Within rev-vdW-DF2 with HSE06 band edges, Ce on Ge's site in GeSi3 (P-4m2) (an ordered alloy, with the pure elements as reservoirs) (remark: not converged with the cell's size; not checked against measurements) is found to have a formation energy with Fermi level in mid gap of 2.60 eV and a most stable charge with Fermi level in mid gap of 0.00 e.